DFT results

Rh self-diffusion along the Σ11 (113)[1-10] symmetric tilt grain boundary in fcc Rh was studied in DFT (r2SCAN) (remark: this method missed its lab check), where its vacancy migration barrier along [1-10] (Rh vacancy) equals 0.77 eV, its vacancy migration barrier along [33-2] (Rh vacancy) equals 1.69 eV, its energy barrier for migration of rhodium self-interstitials parallel to [1-10] equals 0.66 eV and its energy barrier for migration of rhodium self-interstitials parallel to [33-2] equals 0.93 eV.
the reaction of the SiO2 model cluster Si(OSiH3)2F-OSiH3 with HF2⁻ and NH4⁺ in water that breaks the Si–O bond (associative reaction path, 1 M etchant as a preformed complex, 3 added explicit waters) was studied in r2SCAN-D4/SMD//B3LYP-D4 (remark: this method missed its lab check), where its Gibbs free energy of association of the separated reactants into the reactant complex at 25 °C equals 36.9 kJ/mol, its Gibbs free energy change at 25 °C from the separated reactants to transition state 1 (Si-F bond-forming step) equals 40.0 kJ/mol, its Gibbs free energy change for forming the intermediate adduct from the separated reactants at 25 °C equals 6.3 kJ/mol, its G_rel of transition state 2 (H transfer and Si–O bond rupture, 25 °C, zero at the isolated reactants) equals 51.9 kJ/mol and its Gibbs free energy of the product complex relative to the separated reactants at 25 °C equals 6.1 kJ/mol.
Within r2SCAN+rVV10, the reaction N-GaEt2* + NH3 → N-GaEt(NH2)* + C2H6 (co-reactant's ligand exchange; following N-H* + GaEt3 → N-GaEt2* + C2H6; the grafted Ga is bonded to one N and one NH2 of the surface) on β-Si3N4(0001) surface with 6.0 NH2/nm² and 6.0 NH/nm² (1.50 nm² supercell) (remark: this method missed its lab check on barriers) is found to have an energy barrier measured from the adsorbed state of 1.54 eV, a TS energy vs. separated reactants of 1.10 eV and an Eb,rev from an intermediate state of 2.42 eV.
gaseous Hf(vinyl)4 (name: tetravinylhafnium) was studied in binary-encounter-Bethe (BEB) theory on Hartree-Fock orbitals with an ωB97M-V threshold (remark: not checked against measurements; Hartree-Fock's electronic state may differ from DFT's), where its k_ion (Maxwellian electrons, kBT = 2 eV) equals 8.2e-16 m³/s, its k_ion (Maxwellian electrons, kBT = 3 eV) equals 6.2e-15 m³/s, its k_ion (Maxwellian electrons, kBT = 5 eV) equals 3.7e-14 m³/s and its k_ion (Maxwellian electrons, kBT = 10 eV) equals 1.8e-13 m³/s.
gaseous Mo(NtBu)2(OH) (name: bis(tert-butylimido)(hydroxo)molybdenum) was studied in B2GP-PLYP-D3(BJ)//ωB97X-D3(BJ) (remark: not checked against measurements; spin-contaminated), where its vertical detachment energy of the anion equals 1.46 eV.
An O atom (in Cl3MoO; bonded to Mo, and to Si of the surface) of reacted MoOCl4 (split into Cl3MoO (on Ni and Si) and Cl (on Si)) on bare NiSi(010), in the setting Pnma, whose b is the shortest axis (coverage 0.89 per nm²) was studied in PBEsol ΔSCF on r2SCAN+rVV10 geometries (remark: not checked against measurements; the thin slab distorts; the surface is metastable, as it has a lower form; other products may be lower), where its O 1s core-electron binding energy shift (ΔCEBE) relative to O bound to Mo in an isolated MoOCl4 molecule once the adsorbate-free substrate's work function is added equals -3.82 eV.
Within LAK + Landauer transport, interstitial B at the Σ3 (112)[1-10] symmetric tilt grain boundary in CsCl-type RuAl (2.29 solute atoms per nm²) (remark: the same calculation in r2SCAN missed its lab check on pure metals' clean boundaries; may not be converged) is found to have a segregation-induced change in GB specific resistance of 0.114 fΩ m², a RA of 0.811 fΩ m², a mean electron reflectivity of 52.5 % and a Landauer G/A of 0.6478 ×10¹⁵ S/m².
TaNiB (Cmcm) (r²SCAN geometry, c < a < b setting) was studied in LAK, where its Sharvin conductance per unit area through the (001) plane equals 0.483 ×10¹⁵ S/m², its Sharvin conductance per unit area through the (100) plane equals 0.552 ×10¹⁵ S/m², its Sharvin conductance per unit area through the (010) plane equals 0.219 ×10¹⁵ S/m², its Sharvin conductance per unit area through the (110) plane equals 0.541 ×10¹⁵ S/m², its Sharvin conductance per unit area through the (101) plane equals 0.520 ×10¹⁵ S/m² and its Sharvin conductance per unit area through the (011) plane equals 0.472 ×10¹⁵ S/m².
An In atom (bonded to 6 O; 2.84 Å from the defect) at interstitial H (charge -1; as H on metal; nearest metals In at 1.9 Å, In at 1.9 Å, In at 2.8 Å, In at 3.0 Å and In at 3.3 Å) in amorphous In-Ga oxide (In:Ga = 2:1) was studied in LAK on r2SCAN geometries (remark: such values missed their lab check, which had only other elements; a learned potential made the glass; usually not the lowest form at this charge; includes a lasting rearrangement of the glass), where its C_Q(¹¹⁵In) equals -273 MHz.
Within r2SCAN+rVV10, the reaction Si-CH3 + HCl → Si-Cl + CH4 of one molecule with one Si-CH3 bond in Si30C10O55H30 supercell representing OSG (SiCOH) with 1 terminal methyl per 3 Si (unreacted molecule next to one representative bond, d(Si–C) = 1.84 Å, attacked Si bound to 3 O + 1 C, leaving C to 3 H + 1 Si, angles to the bond at C = 107°, 113°, 114°) (remark: the glass is a bond-switching model) is found to have a Bader charge on Si at the site of attack of 3.15 e, a leaving C Bader charge of -0.77 e, a q_Bader(Cl of the molecule) of -0.34 e and a transferred-H Bader charge of 0.33 e.
Within optB88-vdW//r2SCAN+rVV10, the reaction O-H* + HfI4 → O-HfI3* + HI at a full inhibitor layer of ethanol (bound by EtOH + OH* → C2H5O* + H2O; 5.9 per nm²), less one molecule per cell, on amorphous HfO2 with 6.7 OH per nm² (1.19 nm² cell) (remark: not checked against measurements; a lower path may exist; an unconfirmed saddle; one patch of a glass that a learned potential made) is found to have an apparent activation energy relative to the separated reactants of 0.54 eV, a reaction barrier from the adsorbed state of 1.53 eV and a ΔETS = ETS(with inhibitor) − ETS(without inhibitor), best site on each surface of 2.52 eV.
SrTiO3 (Pm-3m) (cubic perovskite structure, in tension along [110], other stresses relaxed) was studied in DFT (r2SCAN) (remark: in r2SCAN the structure is unstable, or nearly so, even before it's strained; run without spin, though a magnetic state lies lower at the highest stress), where its lateral strain ε_lat normal to the plane containing the load axis and [001] at 1% longitudinal tensile strain equals -0.2 %, its lateral strain ε_lat normal to the plane containing the load axis and [001] at 2.5% longitudinal tensile strain equals -0.5 %, its lateral strain ε_lat normal to the plane containing the load axis and [001] at 5% longitudinal tensile strain equals -1.0 %, its lateral strain ε_lat normal to the plane containing the load axis and [001] at 7.5% longitudinal tensile strain equals -1.3 %, its lateral strain ε_lat normal to the plane containing the load axis and [001] at 10% longitudinal tensile strain equals -1.6 % and its lateral strain ε_lat normal to the plane containing the load axis and [001] at 12.5% longitudinal tensile strain equals -1.8 %.
the bond scission of adsorbed Al(CH3)2Cl that gives Al(CH3)2* and Cl* on molybdenum (321) was studied in RPBE//rev-vdW-DF2 (remark: it probably has a faster way to split; no saddle, as the path falls straight to the products; the top lies below the separated reactants or products), where its maximum energy along the proposed reaction path, relative to the adsorbed reactant equals -0.20 eV and its barrier along the proposed path, relative to the gas-phase reactant equals -1.60 eV.
an O vacancy holding one H in amorphous Ga-Zn oxide (Ga:Zn = 1:5) (charge 0, with H bonded to Zn at 1.67 Å, Zn at 1.69 Å, and 2.79 Å from the nearest O) was studied in DFT (r2SCAN) (remark: a learned potential made the glass), where its Bader charge of the hydrogen atom equals -0.43 e.
an unsupported 5-cation-layer slab model of the brookite TiO2 (010) surface (indexed with a = 9.2 Å, b = 5.4 Å, c = 5.1 Å, no adsorbates) was studied in r2SCAN+rVV10 (remark: not checked against measurements; these methods wrongly put other TiO2 phases below rutile), where its energy difference ΔE relative to the bulk tetragonal rutile (P42/mnm) phase equals 359.1 meV per cation and its parent-crystal energy referenced to the bulk P42/mnm rutile phase equals -15.8 meV per cation.
Within r2SCAN + Boltzmann transport with electron-phonon scattering, B2 ScCu (remark: this method missed its lab check on Hall coefficients for a constant mean free path) is found to have an ordinary Hall coefficient R0 in the weak-field limit at 295 K (negative for electron-like carriers) of 0.166 ×10⁻¹⁰ m³/C and a phonon-limited Hall mobility μH at 295 K of 0.74 cm2/V·s.
The reaction O-H* + CCTBA → O-Co2(CO)6(C6H10·H)* (CCTBA = dicobalt hexacarbonyl tert-butylacetylene) on a-SiO2 (4.1 OH/nm²) (surface cell area 1.45 nm²) was studied in rev-vdW-DF2//r2SCAN+rVV10 (remark: r2SCAN+rVV10 missed its lab check on barriers; one patch of a glass that a learned potential made; the reference surface relaxed to a lower form; the slab has a lower form), where its apparent activation energy relative to the separated reactants equals 0.47 eV.
Within DFT-PBEsol, t-Hf0.5Zr0.5O2 (P42/nmc) (σ = 0, single SQS configuration, Hf16Zr16O64) (remark: the same calculation in r2SCAN+rVV10 missed its lab check) is found to have an energy referenced to the polar Pca21 structure of 50.5 meV per formula unit.
Within DFT (r2SCAN), Cu substituting for W at the coincidence interface of tetragonal WSi2(110) with Ti-terminated TiN(111) (one solute atom per 0.71 nm², matched at 4:9 surface cells, rotated by 0.2°, TiN strained by 1.2% and 0.4%) (remark: not checked against measurements; an idealized interface, with no sites tried inside the TiN; the conductor would break within itself first) is found to have an E_seg^FS, substitutional solute from bulk WSi2 to the WSi2 fracture surface (negative = bound) of -3.25 eV.
An O atom (bonded to 2 Ga and 1 Zn; 3.35 Å from the defect) at an O vacancy holding one H (charge -1; as H on metal; the missing O was bonded to 1 In, 1 Ga and 2 Zn; nearest metals Zn at 1.9 Å, Zn at 1.9 Å, In at 2.5 Å, Ga at 2.9 Å and In at 3.4 Å) in amorphous indium gallium zinc oxide with an atomic ratio of In:Ga:Zn = 1:1:2 was studied in DFT (r2SCAN) (remark: such values missed their lab check; a learned potential made the glass; it may ionize in a larger cell; metals trap two of the electrons, and in HSE06 such forms are almost never as stable as charge +1; includes a lasting rearrangement of the glass), where its ¹⁷O NMR quadrupolar coupling parameter C_Q equals 5.65 MHz and its EFG asymmetry parameter η equals 0.53.
Within r2SCAN+rVV10, a 4-atom Sn cluster on the bare TiN(100) surface (unreacted adsorbed state) (remark: this method missed its lab check) is found to have an energy of the heaped or upright form less the flat-lying form of 0.83 eV.
The reaction Al* + 3 F* + 3 SiI4(g) → AlI3(g) + 3 SiFI3(g) at the added Al atom (originally bonded to 5 F) on (01-12) face of α-AlF3 after addition of one AlF3 formula unit (1.92 nm² supercell) was studied in HSE06-D3(BJ)//r2SCAN+rVV10 (remark: r2SCAN+rVV10 missed its lab check on which materials etch), where its overall energy of reaction per atom etched equals 2.63 eV.
HfCl4 adsorbed on 4H-SiC(0001), with one H on each top Si atom (coverage 1.02 per nm², intact) was studied in r2SCAN+rVV10, where its Q_Bader(adsorbate), net equals -0.01 e and its adsorbate-induced shift of the vacuum level equals 0.04 eV.
near-interfacial H_i defect in an a-Al2O3/a-InGaZn4O7 stack (amorphous InGaZn4O7 layer, 1.7 Å away from interface 2, bonded to 1 oxygen when the charge is +1 and to 2 zinc when it is -1) was studied in hybrid DFT (HSE06) (remark: one site in one model; shallow levels aren't counted; its depth differs with its charge), where its equilibrium charge state over the entire bandgap of amorphous InGaZn4O7 equals 1 e.